Simulation summary

[r2SCAN+rVV10] rubidium manganese iodide Rb2MnI6 [I4/m, no. 87]: mass per unit volume = 4.73 g/cm^3, energy above the lowest-energy combination of other phases = 35 meV/atom, cohesive energy of the solid = 2.56 eV per atom, total density of states (TDOS) at EF = 0.24 per eV per atom
[r2SCAN] Hf3Ti3Sb2As [P-62m, no. 189]: mass per unit volume = 9.61 g/cm^3, cohesive energy of the solid = 5.28 eV per atom, total density of states (TDOS) at EF = 0.804 per eV per atom
[PBE] titanium cobalt beryllium silicide Ti3Co3BeSi2 [P-62m, no. 189]: mass per unit volume = 5.71 g/cm^3, cohesive energy of the solid = 5.50 eV per atom, total density of states (TDOS) at EF = 0.68 per eV per atom
[r2SCAN] Ni2In-type MnCoGe: mass per unit volume = 8.10 g/cm^3, cohesive energy of the solid = 4.12 eV per atom, total density of states (TDOS) at EF = 0.369 per eV per atom
[r2SCAN] LaCrSe2Cl [Cmcm, no. 63]: mass per unit volume = 5.31 g/cm^3, energy above the lowest-energy combination of other phases = 101 meV/atom, cohesive energy of the solid = 4.47 eV per atom
[r2SCAN] Mg3Hf2Nb2S8 [Cm]: mass per unit volume = 5.47 g/cm^3, energy above the lowest-energy combination of other phases = 40 meV/atom, cohesive energy of the solid = 5.16 eV per atom
[r2SCAN+U] nickel vanadium oxide Ni2V4O13 [P-1, no. 2]: mass per unit volume = 3.37 g/cm^3
[PBE] Ni-Pt-Al compound NiPtAl [C2/m, no. 12]: mass per unit volume = 11.61 g/cm^3, energy above the lowest-energy combination of other phases = -5 meV/atom, cohesive energy of the solid = 5.31 eV per atom, total density of states (TDOS) at EF = 0.41 per eV per atom